Calculated properties

LAK with a full core hole on r2SCAN geometries gives an O atom (neighbours Zn at 2.00 Å (which has 4 O), In at 2.15 Å (5 O), In at 2.19 Å (5 O), In at 2.20 Å (6 O)) in amorphous In-Ga-Zn-O (In:Ga:Zn = 3:1:2) (no defects, quench #2, broadening = 1 eV, energy calibrated to expt. ZnO peak) (remark: not checked against measurements; a learned potential made the glass) an O K-edge absorption cross section at the 1st of 2 peaks of 1.33 Mb and an O K-edge XANES peak height (absolute cross section, 2nd of 2 peaks) of 0.65 Mb.